First-principles data

Within hybrid DFT (HSE06), a (110)-oriented Ru<sub>2</sub>CoNi<sub>2</sub>Al<sub>5</sub> surface (space group P4mm, No. 99) (film 8.3 angstroms in thickness) is found to have a density of states N(E) averaged over approximately E<sub>F</sub> ± 0.2 eV of 0.282 states/eV per atom. Hf4Ni4Si5Ge3 (space group Cm) was studied in hybrid DFT (HSE06), where its density of states N(E) averaged over approximately E<sub>F</sub> ± 0.4 eV equals 0.209 states/eV per atom and its formation energy referenced to the Cmcm phases of HfNiSi<sub>2</sub> and HfNiGe<sub>2</sub> equals 14.73 meV per atom. a (001)-oriented TiVGe surface (space group I4/mmm, No. 139) (film 13.8 angstroms in thickness) was studied in DFT (r2SCAN), where its mean nearest-neighbour distance equals 2.559 Å, its geometric slab thickness excluding atomic radii equals 11.24 Å and its shortest interatomic distance equals 2.541 Å. Within DFT (LDA), Be-site Rh (Rh<sub>Be</sub>) in B3 beryllium sulphide (substitution level 1/27) (remark: doubtful) is found to have a total magnetization of the cell of 0.152 Bohr magnetons and a maximum local spin moment of 0.077 Bohr magnetons. Within rev-vdW-DF2, Ge<sub>6</sub>AsNO<sub>8</sub>F<sub>6</sub> (space group R3, No. 146) is found to have a mean atomic volume of 16.0 Å³/atom. Within DFT-PBEsol, TiAl<sub>12</sub> (space group Im-3, No. 204) is found to have a wavenumber of the lowest-lying optical phonon at the Brillouin zone centre (negative if imaginary) of 120.6 cm⁻¹. TaRuCoZn (space group F-43m, No. 216) was studied in DFT (r2SCAN), where its ΔH<sub>f</sub> equals -0.29 eV per atom. Within hybrid DFT (HSE06), the (010) surface of InAl4As3Sb2 (space group Imm2) (4.2 Å film) is found to have a computed VBM–CBM gap of 2.04 eV. Within rev-vdW-DF2, WHfTe<sub>3</sub>S (space group Cm, No. 8) (remark: doubtful: it includes the strain energy of another functional's geometry) is found to have a formation energy referenced to the Cm phases of WHfTe<sub>4</sub> and WHfS<sub>4</sub> of 20.32 meV per atom. Within SOGGA, a (100)-oriented SrTcO<sub>3</sub> surface (space group C2/m, No. 12) (film 18.2 angstroms in thickness) is found to have a conduction band minimum below the vacuum level of 3.02 eV. A neutral Sc vacancy (site 1 of 3) in Sc5Sb4Bi (space group Immm) (30-atom cell) was studied in DFT (r2SCAN), where its density of states N(E) averaged over approximately E<sub>F</sub> ± 0.4 eV equals 0.308 states/eV per atom. Within hybrid DFT (HSE06), a (001)-oriented surface of ferberite (iron(II) tungstate) (space group P2/c, No. 13) (film 9.8 angstroms in thickness) is found to have a magnetic moment of 0.67 μ_B/atom. Within SevenNet-0 (machine-learned potential), Pt-site Ni (Ni<sub>Pt</sub>) (12-fold site) in Pt<sub>5</sub>Sn<sub>2</sub> (space group P4/mmm, No. 123) (substitution level 1/20) is found to have a ΔE<sub>sub</sub> of 0.13 eV. TaNb<sub>7</sub> (space group I4/mmm, No. 139) was studied in hybrid DFT (HSE06), where its density of states N(E) averaged over approximately E<sub>F</sub> ± 0.2 eV equals 1.212 states/eV per atom. a (100)-oriented AuCu<sub>2</sub>NiSn<sub>2</sub> surface (space group C2/m, No. 12) (film 6.5 angstroms in thickness) was studied in WC (remark: doubtful: it includes the strain energy of another functional's geometry), where its surface energy γ equals 1.04 J/m². LaAu2GaSi (space group P4/nmm) was studied in hybrid DFT (HSE06), where its density of states N(E) averaged over approximately E<sub>F</sub> ± 0.4 eV equals 0.297 states/eV per atom. a (100)-oriented Mn<sub>2</sub>Fe<sub>5</sub>Al surface (space group I4/mmm, No. 139) (film 7.7 angstroms in thickness) was studied in HISS, where its computed VBM–CBM gap equals 0.00 eV. Within hybrid DFT (HSE06), a neutral native La interstitial (La<sub>i</sub>) in La<sub>2</sub>RuAgC (space group P4/mmm, No. 123) (30-atom host supercell) is found to have a density of states N(E) averaged over approximately E<sub>F</sub> ± 0.4 eV of 0.471 states/eV per atom. Mg<sub>2</sub>AgInS<sub>4</sub> (space group Cm, No. 8) was studied in PET-MAD-S 1.6 (machine-learned potential), where its polycrystalline shear modulus in the Voigt-Reuss-Hill approximation equals 16.27 GPa, its Hill-averaged Young's modulus equals 44.29 GPa, its ν (Hill average) equals 0.361, its longitudinal wave velocity of the polycrystalline aggregate equals 4.616 km/s, its aggregate shear-wave velocity V<sub>S</sub> equals 2.150 km/s and its Θ<sub>D</sub> (elastic) equals 251.4 K. Cu<sub>6</sub>Zn<sub>5</sub>Al (space group Cmmm, No. 65) was studied in hybrid DFT (HSE06), where its density of states N(E) averaged over approximately E<sub>F</sub> ± 0.4 eV equals 0.192 states/eV per atom. Within DFT-PBEsol, Si-site B (B<sub>Si</sub>) in Ba<sub>2</sub>SiSe<sub>4</sub> (space group Ama2, No. 40) (substitution level 1/4) is found to have a computed maximum gap around the Fermi energy of 2.176 eV and a computed electronic gap between occupied and empty levels of 0.000 eV. Within DFT-PBEsol, a (100)-oriented AgBS<sub>2</sub> surface (space group P2<sub>1</sub>, No. 4) (film 13.0 angstroms in thickness) is found to have a conduction band minimum below the vacuum level of 4.29 eV. Within hybrid DFT (HSE06), C substituting for O in IrO2 (space group Pa-3) (1 in 16) is found to have a density of states N(E) averaged over approximately E<sub>F</sub> ± 0.4 eV of 0.457 states/eV per atom. a (110)-oriented ThNiSi surface (space group I4<sub>1</sub>md, No. 109) (film 4.3 angstroms in thickness) was studied in hybrid DFT (HSE06), where its computed direct gap E<sub>g</sub>,dir equals 0.208 eV. Within hybrid DFT (HSE06), Ta<sub>2</sub>MoZn (space group P4/mmm, No. 123) is found to have a density of states N(E) averaged over approximately E<sub>F</sub> ± 0.4 eV of 0.325 states/eV per atom. Within optB86b-vdW, a (110)-oriented WPt<sub>4</sub> surface (space group I4/m, No. 87) (film 8.8 angstroms in thickness) is found to have a density of states N(E) averaged over approximately E<sub>F</sub> ± 0.2 eV of 0.896 states/eV per atom. Within BLYP, a (11-20)-oriented Sc<sub>4</sub>IrCoNi<sub>2</sub> surface (space group R-3m, No. 166) (film 6.6 angstroms in thickness) is found to have a density of states N(E) averaged over approximately E<sub>F</sub> ± 0.2 eV of 0.740 states/eV per atom. The neutral N interstitial (N<sub>i</sub>) in RuCo<sub>2</sub>NiAl<sub>4</sub> (space group P4/mmm, No. 123) (32-atom host supercell) was studied in hybrid DFT (HSE06) (remark: doubtful: the average over energy may be far from the value at the Fermi level itself, and can even change the other way), where its density of states N(E) averaged over approximately E<sub>F</sub> ± 0.4 eV equals 0.257 states/eV per atom. Hf2Mo3Ge4 (space group P21/c) was studied in DFT-PBEsol (remark: without LO-TO splitting), where its highest optical phonon frequency at Γ equals 309 cm⁻¹. Within optB86b-vdW, a neutral Lu monovacancy (V<sub>Lu</sub>) in LuScCu<sub>2</sub>O<sub>2</sub>Se<sub>2</sub> (space group P4mm, No. 99) (32-atom host supercell) is found to have a computed maximum gap around the Fermi energy of 1.392 eV and a computed electronic gap between occupied and empty levels of 0.000 eV. In-site Ag (Ag<sub>In</sub>) (5-fold site) in SrMgIn<sub>3</sub> (space group I-4m2, No. 119) (substitution level 1/15) was studied in HSE12s, where its density of states N(E) averaged over approximately E<sub>F</sub> ± 0.4 eV equals 0.275 states/eV per atom. Within N12-SX, BiSb<sub>5</sub>Se<sub>9</sub> (space group P31m, No. 157) is found to have a computed VBM–CBM gap of 0.69 eV.